Computed values

crystal & theory & remark & result \\
\hline
As_S point defect in suspended monolayer 2H-MoS$_{2}$ & HSE06 & such sites, shapes and spins missed their lab check & distance from As to the nearest Mo atom, charge state q = -1 2.54 Å; As Bader charge, charge state -1 -0.25 e \\
As on Se's site in free-standing monolayer 2H-MoSe2 & HSE06 & such sites, shapes and spins missed their lab check & distance from As to the nearest Mo atom, charge state q = +1 2.56 Å; As Bader charge, charge state +1 -0.24 e; μ$_{spin}$, net, at charge 0 1 Bohr magnetons; distance from As to the nearest Mo atom, charge state q = 0 2.53 Å; As Bader charge, charge state 0 -0.29 e; μ$_{spin}$, net, at charge -1 0.0 Bohr magnetons \\